DFT results

DFT (r2SCAN) predicts that monoclinic Bi3TiSbO9 [No. 4] has a r2SCAN Eg w/o SOC of 3.40 eV. DFT (r2SCAN) predicts that tetragonal RbKLi2Se2 [No. 99] has a r2SCAN Eg w/o SOC of 3.11 eV.